We ran r2SCAN+rVV10 on a lone Ru adatom on an Ir-doped Ru(0001) surface (1/4 of top-layer sites substituted) (remark: functionals disagree on its spin; the added element's arrangement is assumed) and found that its distance to the nearest Ru atom (at the easiest hop's saddle) is 2.38 Å, its height above the clean surface's outermost atom (at the easiest hop's saddle) is 1.94 Å, its Bader charge (at the easiest hop's saddle) is 0.16 e and its magnitude of its Hirshfeld spin moment (at the easiest hop's saddle) is 2.28 μB.